Simulation summary

Li5(O2)6 (P2/m) was studied in r²SCAN (remark: the magnetic order is undecided), where its magnetic moment equals 0.41 μB/atom.